Calculated properties

* zinc blende BePo (110) surface in F-43m, thickness t = 12.3 Å: HSE06 surface energy γ 0.34 J/m2
* Na3Ba3PBi2 in P31m, neutral P interstitial, 27-atom cell, from the pure elements: r²SCAN+D3(BJ) energy of formation 0.22 eV
* Ti2TaCo3 in P4/mmm, (101) surface, 11.0 Å film: r²SCAN+rVV10 surface energy γ 2.31 J/m2
* titanium vanadium antimonide (Ti10VSb5) in C2, neutral vacancy on the Sb sublattice (next to 10 Ti), supercell size: 32 atoms, reference: pure elements: MACE-MPA-0 (machine-learned potential) energy of formation 3.57 eV